Computed values

## Rh(C2H4)2(O2C5H7) adsorbed on Al-precovered Rh(211) at 5.6 Al nm⁻², 1.78 nm² cell, acac: acetylacetonate
rev-vdW-DF2 results
remark: it may split as it lands
net Bader charge on the adsorbate: -0.89 e
work function change on adsorption: -0.76 eV
highest harmonic wavenumber of the adsorbate: 3115 cm-1

## SiH2I* on Ni/Si-terminated NiSi(111) precovered with 1.7 CH2CHCH2/nm², 1.16 nm² cell
rev-vdW-DF2 results
net Bader charge on the adsorbate: -0.16 e
work function change on adsorption: 0.34 eV
highest harmonic wavenumber of the adsorbate: 2135 cm-1